Calculated properties

[r²SCAN] Pd1 Te1 (R3m, #160): elastic constant C11 = 132 GPa, elastic constant C12 = 61.5 GPa, elastic constant C13 = 67.7 GPa, elastic constant C33 = 141 GPa, elastic constant C44 = 26.1 GPa, elastic constant C14 = -2.4 GPa
[r²SCAN] Bi1 Cu1 S3 Sr1 (P2₁/m, #11): elastic constant C11 = 79.0 GPa, elastic constant C12 = 37.9 GPa, elastic constant C13 = 40.4 GPa, elastic constant C22 = 117 GPa, elastic constant C23 = 27.0 GPa, elastic constant C33 = 94.1 GPa
[r²SCAN] Bi4 O11 V2 (Cm, #8): elastic constant C11 = 95.0 GPa, elastic constant C12 = 43.4 GPa, elastic constant C13 = 27.2 GPa, elastic constant C22 = 83.5 GPa, elastic constant C23 = 37.2 GPa, elastic constant C33 = 93.1 GPa
[r²SCAN] In1 Ir2 Sr8 (C2/m, #12) (remark: elastically unstable): elastic constant C11 = 46.9 GPa, elastic constant C12 = 17.6 GPa, elastic constant C13 = 17.7 GPa, elastic constant C22 = 54.1 GPa, elastic constant C23 = 13.7 GPa, elastic constant C33 = 38.6 GPa